crystal	symmetry	system	method	result
cubic Co₂VSi	Fm-3m, no. 225	-	r²SCAN	largest atomic moment 1.20 μB; magnetisation 0.78 T; size of the spin polarisation at Fermi level 100 %; lead of parallel spins over the best other order 100 meV per magnetic atom
tetragonal TaMo₄Si (213) surface	P4₂/mmc, no. 131	-	r²SCAN	work function 4.22 eV
orthorhombic InTa₂S₄	Pmm2, no. 25	-	r²SCAN	volume 22.2 Å³ per atom
cubic lutetium orthoaluminate (LuAlO₃)	Ia-3, no. 206	(100) surface plane	r²SCAN	surface energy 1.74 J/m²